CCSD(T)//ωB97X-D3(BJ) run on gas-phase CuCl(OH) fragmentation yielding CuCl and OH (remark: not checked against measurements) finished: bond dissociation energy at 0 K = 2.48 eV
r2SCAN with semicore states run on amorphous Ga-Zn oxide (Ga:Zn = 1:1), Zn atom (bonded to 4 O at 1.94 to 2.18 Å), defect-free, quenched sample 2 (remark: such values missed their lab check; a learned potential made the glass) finished: quadrupole coupling C_Q of ⁶⁷Zn = 25.4 MHz
r2SCAN run on Σ21 (111) twist grain boundary in fcc Ir finished: radius of the largest interstitial hole, to the nearest nucleus = 1.93 Å
r2SCAN run on glassy Ga2O3, Ga atom (bonded to 5 O; to 4 O without the defect; 2.76 Å from the defect) at interstitial H (charge -1; as a hydroxyl; nearest metals Ga at 2.6 Å, Ga at 2.6 Å, Ga at 2.8 Å, Ga at 2.8 Å and Ga at 2.9 Å) (remark: such values missed their lab check; a learned potential made the glass; metals trap two of the electrons, and in HSE06 such forms are almost never as stable as charge +1; the sign means little, as η is near 1) finished: quadrupole coupling C_Q of ⁷¹Ga = 18.4 MHz, field-gradient asymmetry η = 0.95
PBEsol ΔSCF on HSE06 geometries run on amorphous SiO2 film on a β-Ga2O3(-201) substrate, O atom (bonded to 3 Ga at 1.83 to 1.92 Å; 5.8 Å into the β-Ga2O3 from the interface) in a stack (remark: atoms' shifts narrowly missed their lab check; one small model of the interface) finished: core-level O 1s binding-energy shift (relative to the mean line inside the β-Ga2O3) = 0.13 eV, initial-state part of the O 1s shift (relative to the mean line inside the β-Ga2O3) = -0.03 eV, final-state (screening) part of the O 1s shift (relative to the mean line inside the β-Ga2O3) = 0.16 eV
ωB97M-V//ωB97X-D3(BJ) run on gas-phase elimination of atomic fluorine from YFCl2⁺ yielding YCl2⁺ (remark: not checked against measurements) finished: dissociation energy at 0 K = 2.88 eV
ωB97X-D3(BJ) run on complex of TiHCl3 with Al(CH3)2Cl formed when TiCl4 and AlH(CH3)2 exchange ligands in the gas phase, S = 0 finished: Al-Cl distance (bond that the reaction forms) = 2.29 Å, Al-Cl Mayer bond order (bond that the reaction forms) = 0.60
vdW-DF2 run on Pt(MeCp)Me3 adsorbed on Ru(0001), with a quarter layer of O in hcp hollows (2×2), undissociated, 0.99 molecules/nm² (remark: not checked against measurements; partly dissociated, with a bond stretched by over 18%) finished: adsorption energy (negative if bound) = -0.57 eV